## CuGaSnSiO6 (space group R3)
AM05 results
density of states within about 0.4 eV of the Fermi level: 0.448 states/eV per atom